Calculated properties

Q: What does DFT (PBEsol) give for an indium-on-tin substitution in ordered Sn₀.₅Ge₀.₅O₂ (space group Cmmm, orthorhombic) (1-in-4 replacement)?
A: The computed largest energy gap near the Fermi level is 1.106 eV and the computed occupied-unoccupied gap is 0.000 eV.

Q: What does HSE06 hybrid DFT give for Pb substituting for Bi in BiFe2AlO6 (space group R3) (1 in 4)?
A: The computed largest energy gap near the Fermi level is 2.099 eV, the computed occupied-unoccupied gap is 2.099 eV, the total spin moment ms of the cell is 3 μB and the max. atomic spin moment ms is 3.953 μB.

Task: estimate the DFT (PBEsol) result for a neutral vacant cadmium site (next to 3 S and 1 Se) in ordered CdS₀.₅Se₀.₅ (space group P3m1, trigonal) (supercell size: 36 atoms).
Answer: computed largest energy gap near the Fermi level 0.904 eV and computed occupied-unoccupied gap 0.000 eV

Task: estimate the PW91 result for tetragonal perovskite PbTiO₃.
Answer: computed largest energy gap near the Fermi level 1.709 eV and computed occupied-unoccupied gap 1.709 eV

Task: estimate the HSE06@PBE result for ordered Hf₀.₅Zr₀.₅O₂ (space group P4̄m2, tetragonal).
Answer: computed largest energy gap near the Fermi level 6.293 eV and computed occupied-unoccupied gap 6.293 eV

Task: estimate the PBE+D3 result for LiBC (space group P6₃/mmc, hexagonal).
Answer: computed largest energy gap near the Fermi level 0.830 eV and computed occupied-unoccupied gap 0.830 eV

Q: What does HSE06 hybrid DFT give for YGa3N4 (space group P3m1)?
A: The computed largest energy gap near the Fermi level is 2.734 eV and the computed occupied-unoccupied gap is 2.734 eV.

Q: What does LAK give for Ga substituting for Si (site 3 of 4) in Sn3Si5Ge8 (space group Pmm2) (1 in 10)?
A: The computed largest energy gap near the Fermi level is 0.415 eV and the computed occupied-unoccupied gap is 0.000 eV.